rhombohedral LiScBi2O6 (R3) was studied in PBEsol, where its V/N equals 13.4 A^3/atom.